DFT results

compound; symmetry; method; N(E_F) [per eV per atom]
HfIrGe; P6̄2m; DFT-r2SCAN; 0.13